Ge2As2Te5 (P-3m1, no. 164), -2.25% uniaxial strain along [11-20]; r2SCAN+rVV10; mean lateral strain ε_lat 0.686 %
MgBe5S2Te4 (P3m1, no. 156), +3% uniaxial strain along [0001]; HSE06; mean lateral strain ε_lat -0.543 %
Ge5Si2C (P3m1), -0.75% uniaxial strain along [11-20]; r2SCAN; mean lateral strain ε_lat 0.157 %
Mg4SSe2Te (P-4m2), -0.8% uniaxial strain along [110]; r2SCAN; mean lateral strain ε_lat 0.339 %
ordered Sc0.5Al0.5N (R3m, no. 160), +2% uniaxial strain along [0001]; PBEsol; mean lateral strain ε_lat -0.478 %
ordered CdSe0.5Te0.5 (R3m, no. 160), -1% uniaxial strain along [0001]; r2SCAN; mean lateral strain ε_lat 0.303 %
2H-zinc sulphide, -3% uniaxial strain along [1-100]; r2SCAN; mean lateral strain ε_lat 0.870 %
RbScO2 (P6_3/mmc, no. 194), +1% uniaxial strain along [1-100]; r2SCAN; mean lateral strain ε_lat -0.202 %
BaRh2Sn (R-3m, no. 166), +1.5% uniaxial strain along [0001]; r2SCAN; mean lateral strain ε_lat -0.166 %
Pb3CdSnS5 (R3m, no. 160), -1% uniaxial strain along [0001]; HSE06; mean lateral strain ε_lat 0.332 %
hexagonal chromium disilicide, +1.5% uniaxial strain along [11-20]; HSE06; mean lateral strain ε_lat -0.233 %
LN-type zinc metatitanate, +1.6% uniaxial strain along [1-100]; r2SCAN; mean lateral strain ε_lat -0.530 %
vanadium monoselenide (P6_3/mmc, no. 194), -1% uniaxial strain along [0001]; r2SCAN (remark: not the ground state); mean lateral strain ε_lat 0.259 %
cesium zirconium chloride (P-3m1, no. 164), +0.5% uniaxial strain along [1-100]; HSE06; mean lateral strain ε_lat -0.122 %
AgLi2LaP2 (P-3m1), +1.5% uniaxial strain along [0001]; HSE06; mean lateral strain ε_lat -0.295 %
Ge3Si11 (R3m, no. 160), +2.4% uniaxial strain along [1-100]; HSE06; mean lateral strain ε_lat -0.456 %
β-tin, +1% uniaxial strain along [001]; r2SCAN; mean lateral strain ε_lat -0.251 %
Ba2LaRuO6 (R-3, no. 148), +1% uniaxial strain along [0001]; HSE06 (remark: not the ground state); mean lateral strain ε_lat -0.340 %
In3Al4P7 (R3m, no. 160), +3.6% uniaxial strain along [1-100]; PBEsol; mean lateral strain ε_lat -0.937 %
B5N4P (I-4), +2.4% uniaxial strain along [001]; r2SCAN; mean lateral strain ε_lat -0.415 %
ordered Hg0.4Zn0.6S (R3m, no. 160), +1% uniaxial strain along [11-20]; HSE06; mean lateral strain ε_lat -0.317 %
δ-Al3Ni2 (P-3m1, no. 164), -2% uniaxial strain along [11-20]; r2SCAN; mean lateral strain ε_lat 0.477 %
hexagonal-diamond germanium, +2% uniaxial strain along [1-100]; r2SCAN; mean lateral strain ε_lat -0.314 %
CsZn4P3 (P4/mmm, no. 123), -1.2% uniaxial strain along [001]; r2SCAN; mean lateral strain ε_lat 0.198 %